First-principles data

With Boltzmann equation in the hybrid HSE06, with Rh's mass set to 27, we obtain for MgRh₂S₄ (space group Fd3̄m, no. 227) (temperature: 300, mass of: Rh, mass: 27.0) a mean lattice thermal conductivity at 300 K by the Boltzmann equation in HSE06, with one element's mass changed of 30.22 W/(m K), a lattice thermal conductivity in its best direction at 300 K by the Boltzmann equation in HSE06, with one element's mass changed of 30.22 W/(m K), a lattice thermal conductivity in its worst direction at 300 K by the Boltzmann equation in HSE06, with one element's mass changed of 30.22 W/(m K), a ratio of the best direction's lattice thermal conductivity to the worst's at 300 K by the Boltzmann equation in HSE06, with one element's mass changed of 1.00, a mean lattice thermal conductivity with one isotope of each element at 300 K by the Boltzmann equation in HSE06, with one element's mass changed of 30.76 W/(m K) and a mean width of the phonons, as a share of their frequency, at 300 K by the Boltzmann equation in HSE06, with one element's mass changed of 0.52 %.
With Boltzmann equation in the hybrid HSE06, with As's mass set to 31, we obtain for AgGaSi₂AsP₃ (space group P1, no. 1) (temperature: 300, grain: 50, mass of: As, mass: 31.0) a mean lattice thermal conductivity at 300 K by the Boltzmann equation in HSE06, with one element's mass changed of 15.14 W/(m K), a lattice thermal conductivity in its best direction at 300 K by the Boltzmann equation in HSE06, with one element's mass changed of 16.11 W/(m K), a lattice thermal conductivity in its worst direction at 300 K by the Boltzmann equation in HSE06, with one element's mass changed of 13.30 W/(m K), a ratio of the best direction's lattice thermal conductivity to the worst's at 300 K by the Boltzmann equation in HSE06, with one element's mass changed of 1.21, a mean lattice thermal conductivity with one isotope of each element at 300 K by the Boltzmann equation in HSE06, with one element's mass changed of 15.37 W/(m K) and a mean width of the phonons, as a share of their frequency, at 300 K by the Boltzmann equation in HSE06, with one element's mass changed of 0.77 %.